Simulation summary

Crystal, System, Method, Remark, C_Q (e²qQ/h) of ⁶⁷Zn [MHz]
"InGaZnO₄ (amorphous, low density, 5.24 g/cm³)", "Zn atom (bonded to 4 O; 3.93 Å from the defect) at an O vacancy holding two H (charge +2; as one H on metal and a hydroxyl; the missing O was bonded to 2 Ga and 1 Zn; nearest metals Ga at 1.7 Å, Ga at 1.9 Å, In at 4.0 Å, Ga at 4.0 Å and Zn at 4.2 Å)", HSE06 on r2SCAN geometries, such values missed their lab check; a learned potential made the glass, 27.5